| Crystal | Method | E − E_ZB [meV per atom] |
|---|---|---|
| NiAs-type magnesium sulphide | DFT-r2SCAN | 0.070 |